α-cristobalite SiO₂(101) surface with 4.9 single silanol groups/nm², reaction O-SiH2(NEt2)* + H → O-SiH2(NEtCHMe)* + H2 (hydrogen abstraction by a radical; following O-H* + SiH2(NEt2)2 → O-SiH2(NEt2)* + HNEt2; the grafted Si is bonded to one O of the surface), A_cell = 1.63 nm² by transition-state theory on HSE06-D3(BJ)//r2SCAN+rVV10 with a CCSD(T) cluster correction (remark: not checked against measurements) → common logarithm of the reaction rate in s⁻¹ per open site under 1 Torr of reactant gas at 100 °C 2.1, common logarithm of the reaction rate in s⁻¹ per open site under 1 Torr of reactant gas at 200 °C 2.8, common logarithm of the reaction rate in s⁻¹ per open site under 1 Torr of reactant gas at 300 °C 3.2, common logarithm of the reaction rate in s⁻¹ per open site under 1 Torr of reactant gas at 400 °C 3.5
the gas-phase reaction Al(CH3)3 + Si(O)(OSiH3)2 → Al(OSi(CH3)(OSiH3)2)(CH3)2, second reactant: a molecular model of a silanone, which is an Si=O; surface modeled: silica by ωB97X-D3(BJ) (remark: the new group bends back onto the metal, which a surface may not allow) → internuclear distance R(Al-C) of the ruptured bond in the reaction product 4.33 angstrom, Mayer bond order of the broken Al-C bond in the product 0.00, product Al-O bond length (bond formed by the reaction) 1.73 angstrom, BO_Mayer(Al–O) of the new bond in the product 1.01, product Si-C bond length (bond formed by the reaction) 1.84 angstrom, BO_Mayer(Si–C) of the new bond in the product 1.22
the gas-phase reaction In(hfac) → In + hfac, hfac: hexafluoroacetylacetonato by ωB97M-V//PBE0-D3(BJ) (remark: not checked against measurements; spin-orbit coupling is treated only roughly) → BDE at 298 K 409.0 kJ mol⁻¹, reaction Gibbs energy, ΔrG, at T = 298 K and p = 1 bar 366 kJ mol⁻¹, reaction Gibbs energy, ΔrG, at T = 500 K and p = 1 bar 336 kJ mol⁻¹, reaction Gibbs energy, ΔrG, at T = 700 K and p = 1 bar 305 kJ mol⁻¹
a shorted capacitor of polar (Pca21) HfO2 (001) between Pd(111) electrodes, 8 cation planes thick, fcc Pd strained to fit the film, abrupt single-domain model, polarization counted from cubic fluorite by PBEsol on r2SCAN+rVV10 geometries (remark: not checked against measurements; the electrode is strained by up to 5.3%; an electrode reconstructed) → electric field across the film thickness (negative when opposing the polarisation) 2.2 MV/cm
a-Si₂N₂O with NH₂, OH and NH surface densities of 1.7, 3.4 and 3.4 nm⁻², tetrakis(dimethylamido)hafnium adsorbed, in-plane cell area 1.18 nm² by rev-vdW-DF2//r2SCAN+rVV10 (remark: not checked against measurements; crowded by its periodic images; one patch of a glass that a learned potential made; the adsorbed molecule has a nearly broken bond; the slab has a lower form) → molecular E_ads, negative for exothermic adsorption -1.11 eV
slab model of the monoclinic ZrO₂ (1̄11) surface (P21/c, free-standing, 6 cation layers), clean surfaces, 1 Sr substituting for Zr and 1 O vacancy per 44 Å² cell, dopants in the subsurface (second) cation layer by r2SCAN+rVV10 (remark: not checked against measurements; the k-mesh can miss a band edge) → ionization energy of the surface near the dopants 6.59 eV, ionization energy at the surface far from the dopants 6.76 eV, EEA at the dopant-side face 2.79 eV, electron affinity Eea of the film face away from the dopants 2.96 eV, calculated VBM–CBM gap (counting any surface states) 3.8 eV
initially bare Al(111), after adsorbing 14.5 Br per nm², reaction HBr(g) → Br(surface) + 1/2 H2(g), 0.83 nm² cell by RPBE//r2SCAN+rVV10 (remark: r2SCAN+rVV10 missed its lab check; a rebuilt layer, which a real surface needn't reach) → avg. reaction energy, zero to current coverage -0.82 eV
amorphous HfO₂ with 6.7 OH/nm², reaction HfCp(NMe2)3 → HfCp(NMe2)3* (between the inhibitors; HfCp(NMe2)3 = (cyclopentadienyl)tris(dimethylamido)hafnium) at a full inhibitor layer of 1,3-dimethylimidazol-2-ylidene (bound by IMe + H* → C5H9N2*; 0.8 per nm²), at a gas pressure of 10 Pa, in a 1.19 nm² simulation cell by transition-state theory on optB88-vdW//r2SCAN+rVV10 (remark: not checked against measurements; from a constrained structure, not a true saddle; one patch of a glass that a learned potential made; the product can fall back, so it assumes a further step that takes 1 s; the top may be a constrained point on the way into the layer; with estimated vibrations) → log10(r_net / s⁻¹) per site at 150 °C, competing reactions neglected 1.9, log10(r_net / s⁻¹) per site at 250 °C, competing reactions neglected -2.3, log10(r_net / s⁻¹) per site at 350 °C, competing reactions neglected -5.2
amorphous TiO₂ with 4.1 OH/nm², reaction C5H13O3Si* + H2O → C5H14O3Si + OH* at a full inhibitor layer of trimethoxy(propyl)silane (bound by Si(nPr)(OMe)3 + H* → SiC5H13O2* + CH4O; 2.0 per nm²), at a gas pressure of 10 Pa, in a 1.46 nm² simulation cell by transition-state theory on HSE06-D3(BJ)//r2SCAN+rVV10 (remark: r2SCAN+rVV10 missed its lab check on layers' densities and losses; one patch of a glass that a learned potential made; the reference surface relaxed to a lower form; with estimated vibrations) → Arrhenius parameter Ea for the rate constant from the adsorbed state at 250 °C 1.25 eV, log k (base 10, k in s⁻¹) for the surface reaction from the adsorbed state at 250 °C 0.7, common logarithm of the rate coefficient for the reverse process (per second) at 250 °C 10.7, Arrhenius activation energy of the gaseous product's desorption step, 250 °C 1.14 eV, lg(k_des/s⁻¹) for gaseous product desorption, T = 250 °C 8.5, log10 of the reaction probability per impingement at T = 250 °C -11.2
HNMe2 adsorbed on Co(0001), with a full layer of H in fcc hollows, adsorbed without dissociation, 1.19/nm² by r2SCAN+rVV10 (remark: at best metastable, as a reacted form is lower in r2SCAN+rVV10) → deformation energy of the substrate 0.35 eV, adsorbate preparation energy 0.01 eV, interaction energy of adsorbate and substrate frozen in their adsorbed geometries -0.87 eV, ΔEc,nl on adsorption (nonlocal dispersion term) -0.32 eV
amorphous phase of In-Ga-Zn-O with 10:1:1 cation stoichiometry, In atom (bonded to 5 O at 2.06 to 2.33 Å), quenched structure 1, no defects by LAK on r2SCAN geometries (remark: such values missed their lab check, which had only other elements; a learned potential made the glass; the sign means little, as η is near 1) → ¹¹⁵In C_Q -320 MHz
F on O's site in amorphous In-Ga-Zn oxide (In:Ga:Zn = 5:1:6), at an O site originally bonded to In at 1.99 Å, In at 2.19 Å, In at 2.20 Å, In at 2.24 Å, Fermi level at the conduction band minimum, against ½F2 and ½O2 by HSE06 (remark: a learned potential made the glass; not checked against measurements; one site in one model) → ΔEf (charge +1) -0.76 eV, ΔEf (charge -1) 0.28 eV
amorphous form of Ga₂O₃, O atom (bonded to 3 Ga; 3.05 Å from the defect) at interstitial H (charge -1; as H on metal; nearest metals Ga at 1.5 Å, Ga at 2.9 Å, Ga at 2.9 Å, Ga at 3.0 Å and Ga at 3.3 Å) by LAK on r2SCAN geometries (remark: such values missed their lab check; a learned potential made the glass; usually not the lowest form at this charge) → oxygen-17 quadrupolar coupling C_Q 5.60 MHz
Au in No. 225, freestanding 3.1 nm (111) film, 13 ML, T = 300 K, I ∥ [101̄] by RPBE on rescaled r2SCAN geometries (remark: not checked against measurements) → ballistic conductance normalised to width 35.2 G₀/nm, conductance per unit cross-section in the ballistic limit 0.865 ×10¹⁵ S/m², Sharvin conductance per unit area relative to the bulk value 0.991, conductivity relative to bulk at the same constant relaxation time 0.952
N on O's site in amorphous InGaZnO4 of low density (5.24 g/cm³), at an O site originally bonded to Ga at 1.82 Å, In at 2.15 Å, In at 2.19 Å by HSE06 (relaxed in HSE06) (remark: a learned potential made the glass; not checked against measurements, and a related check on crystals missed; one site in one model) → trap depth Ec − Et (+/0) 1.44 eV, trap depth Ec − Et (0/-) 0.47 eV, trap level Et − Ev (+/-) 1.68 eV, trap level Et − Ev (+/0) 1.20 eV, trap level Et − Ev (0/-) 2.17 eV
amorphous Si₃N₄ with surface densities of 4.3 NH₂ and 4.3 NH per nm², reaction N-H* + RuCpEt(CO)2 → N-RuEt(CO)2* + CpH (RuCpEt(CO)2 = dicarbonyl(cyclopentadienyl)(ethyl)ruthenium) at a full inhibitor layer of acetic acid (bound by AcOH + NH2* → C2H3O2* + NH3; 4.3 per nm²), at a gas pressure of 10 Pa, in a 1.16 nm² simulation cell by transition-state theory on HSE06-D3(BJ)//r2SCAN+rVV10 (remark: not checked against measurements; its edge-sharing tetrahedra may be unusually reactive; one patch of a glass that a learned potential made; the slab has a lower form; with estimated vibrations) → log k (base 10, k in s⁻¹) for the surface reaction from the adsorbed state at 250 °C -15.1
amorphous In-Ga-Zn oxide (In:Ga:Zn = 2:3:1), H atom (neighbours Ga at 1.60 Å (which has 3 O), In at 1.92 Å (5 O); nearest O at 2.41 and 2.51 Å) at an O vacancy holding two H (charge +2; as one H on metal and a hydroxyl; the missing O was bonded to 2 In, 1 Ga and 1 Zn; nearest metals Ga at 1.8 Å, In at 2.2 Å, Zn at 2.5 Å, In at 2.5 Å and In at 3.6 Å) by r²SCAN (remark: such values missed their lab check, which had only other elements; a learned potential made the glass) → C_Q (e²qQ/h) of ²H 0.102 MHz, ηQ 0.08
gas-phase dissociative ionization e⁻ + AlH2(SMe) → AlH2 + SMe⁺ + 2 e⁻ by PBE0-D3(BJ)//ωB97X-D3(BJ) (remark: not checked against measurements) → thermodynamic energy threshold E_thr at 0 K 12.87 eV
amorphous phase of In-Ga-Zn-O with 3:2:1 cation stoichiometry, O atom (bonded to 3 In; 3.13 Å from the defect) at an O vacancy holding one H (charge -1; as H on metal; the missing O was bonded to 2 In, 1 Ga and 1 Zn; nearest metals Ga at 2.1 Å, In at 2.1 Å, Zn at 2.4 Å, In at 2.5 Å and In at 3.6 Å) by LAK on r2SCAN geometries (remark: such values missed their lab check; a learned potential made the glass; metals trap two of the electrons, and in HSE06 such forms are almost never as stable as charge +1; includes a lasting rearrangement of the glass) → oxygen-17 quadrupolar coupling C_Q 4.07 MHz
gallium-doped wurtzite AlN (83.3% of cation sites), fully relaxed, single Ga₄₀Al₈N₄₈ SQS, single domain by r2SCAN+rVV10 → clamped-ion contribution to the piezoelectric constant e33 -0.81 C/m², internal-strain contribution to the piezoelectric constant e33 1.68 C/m², elastic constant C33 without internal-strain relaxation 470 GPa
the reaction CH2OH* → CH2* + OH* on Si-terminated tetragonal MoSi2(112) by rev-vdW-DF2 (remark: not checked against measurements) → reaction energy with each species adsorbed separately -1.39 eV
cassiterite (SnO₂), vacancy-assisted diffusion of substitutional N on O sites, path: the lowest for long-range travel along one line, charge +1 by r²SCAN (remark: not checked against measurements) → migration barrier Em 1.99 eV
Si0.5Ge0.5(100), with OH on each dimer's Si and H on its Ge, on alternate sides of the row, C atom (in CO2; bonded to 2 O, and to Ge of the surface) of reacted CO2 (inserted into a surface Ge-Si bond), coverage 0.82 per nm² by r2SCAN ΔSCF on r2SCAN+rVV10 geometries (remark: not checked against measurements; one random arrangement of the alloy; other products may be lower; less sure, as electrons probably drifted into a level that the hole pulls down) → C 1s CLS relative to C coordinated to 2 O in an isolated CO₂ molecule -5.76 eV, final-state relaxation contribution to the C 1s chemical shift from carbon bonded to 2 oxygen atoms in the free CO₂ molecule -4.52 eV
the aqueous cleavage of the Ge-Si bond of Ge(OH)3-SiH3 (a cluster model of SiGe) by HF, 3 further explicit waters, etchant at 1 mol/L, associative path by LC-ωPBE-D3(BJ)/SMD//B3LYP-D4 (remark: this method missed its lab check; in ωB97M-V/SMD it lies below a neighboring minimum, so is no barrier from that side) → relative Gibbs free energy of TS1 (Ge-F bond forming and 2 H transfers, 25 °C, separated reactants set to zero) 44.4 kJ mol⁻¹, Gibbs energy at 25 °C of the second transition state, where the germanium–silicon bond breaks, referenced to infinitely separated reactants 179.9 kJ mol⁻¹, G(TS3, 2 H transfers) − ΣG(isolated reactants) at 25 °C 175.0 kJ mol⁻¹